Simulation summary

Formula, Space group, System, Theory, Remark, Result
ruthenium monoaluminide (RuAl), Pm-3m, "freestanding (100) thin film (t = 0.45 nm), 3-atomic-layer slab, Al termination on both surfaces, 300 K, current ∥ [010]", r2SCAN, "not checked against measurements; magnetic here, unlike the bulk, perhaps spuriously", "conductance per unit width in the ballistic limit 3.58 G₀/nm; specific ballistic conductance Gb/A 0.620 ×10¹⁵ S/m²; ballistic conductance per unit area relative to bulk 0.489; bulk-normalized conductivity (CRTA, same τ as bulk) 0.367; majority-spin ballistic conductance fraction G_maj/(G_maj + G_min) 72 %"
interstitial O in a stack of monoclinic HfO2(010) between W(110) electrodes with 5.6 more O per nm², -, "9.7 Å from the electrode's outer plane at interface 1, in the monoclinic HfO2, 9.4×10¹³ per cm²", r2SCAN, one site in one model; includes a wider rearrangement of the stack; a lone defect's would differ; only one void was searched; not checked against measurements, "defect formation energy for electrons exchanged with the electrode Fermi level, with respect to O2 molecules -1.47 eV"
methylated amorphous SiO2 with 2.8 Si-CH3/nm² and 1.4 OH/nm² (model of SiOCH), -, "reaction O-H* + Hf(OiPr)4 → O-Hf(OiPr)3* + iPrOH (Hf(OiPr)4 = tetraisopropoxohafnium), A = 1.45 nm², P = 10 Pa", transition-state theory on ωB97M-V//r2SCAN+rVV10, r2SCAN+rVV10 missed its lab check on sticking probabilities; one patch of a glass that a learned potential made; the slab may have a lower form, "log₁₀ of the net reaction rate per surface site (s⁻¹) at 150 °C, side reactions ignored 4.1; log₁₀ of the net reaction rate per surface site (s⁻¹) at 250 °C, side reactions ignored 4.1; log₁₀ of the net reaction rate per surface site (s⁻¹) at 350 °C, side reactions ignored 4.0; log₁₀ of the net reaction rate per surface site (s⁻¹) at 450 °C, side reactions ignored 3.5"
Mo(C6H6)(ads) on Mo(111), -, -, optB88-vdW//rev-vdW-DF2, the same calculation in rev-vdW-DF2 missed its lab check, "energy of formation from Mo(s), CH4(g) and H2(g) 4.19 eV"